Calculated properties

1. OH-terminated amorphous SiO2 (4.1 OH nm⁻²), reacted 1,3-dimethylimidazol-2-ylidene (turned into C5H9N2 (with H from the slab, with no bond to the surface)), surface coverage 0.69 nm⁻²: r²SCAN on r²SCAN+rVV10 geometries (remark: one small patch, and a learned potential made the glass; the surface is metastable, as it has a lower form; other products may be lower) change in vacuum level on adsorption (after minus before) -0.49 eV